Computed values

[r2SCAN ΔSCF on r2SCAN+rVV10 geometries] surface-hydroxylated m-HfO2(001) (7.6 OH_br/nm²), F atom (bonded to Xe) of intact adsorbed XeF2, adsorbed at a surface density of 0.95 × 10¹⁴ per cm² (remark: not checked against measurements; at best metastable, as a reacted form is lower; less sure, as electrons probably drifted into a level that the hole pulls down): F 1s binding energy shift relative to F bonded to Xe in gas-phase XeF2 = -1.07 eV, F 1s BE shift due to final-state effects, referenced to F bound to Xe in XeF2 vapor = -2.02 eV